- La3P2Rh9 in P-3m1, substitutional S impurity at the P site (SP), site fraction 1/4: HSE06 DOS within ~0.4 eV of EF 0.440 states/eV per atom
- Al6C3N2 in R-3m, substitutional Cr impurity at the Al site (CrAl) (next to 3 C), site fraction 1/18: r²SCAN a 3.255 angstrom, cell parameter along the c axis 39.92 angstrom, average distance from the impurity site to the 3 nearest atoms 1.903 angstrom, per-atom volume change ΔV/V0 -0.710 %
- CrN5Ti2Zr2 in I4/mmm, neutral Zr monovacancy (VZr), periodic cell with 50 atoms: WC DOS within ~0.4 eV of EF 0.352 states/eV per atom, near-EF spin polarization 7.64 %, M_tot per cell 14.48 μ_B, max. atomic spin moment ms 2.677 μ_B
- Hf3In3Rh2 in P-62m, substitutional Pt impurity at the Rh site (PtRh), site fraction 1/6: SevenNet-0 (machine-learned potential) substitution energy -0.43 eV
- Fe8In in C2/m: PBEsol+DMFT calculated VBM–CBM gap 0.00 eV
- MoS2Se2W in Pmm2, substitutional F impurity at the S site (FS) (next to 1 Mo and 2 W), site fraction 1/8: MS-PBEl (remark: doubtful: it includes the strain energy of another functional's geometry) substitution energy -0.09 eV
- Ga7AlP6As2 in Cmm2, Sn substituting for As, 1 in 4: HSE06 calculated E_gap (HOMO-LUMO) 0.000 eV
- ZrP2O7 in Pnnm, (001) surface, 5.4 Å film: LDA (remark: doubtful: it includes the strain energy of another functional's geometry) specific surface energy 1.08 J/m2